DFT results

## Ti3Al5 [Cmmm]
r2SCAN meta-GGA results
interband ε2 (3 eV): 15
interband ε2 (5 eV): 12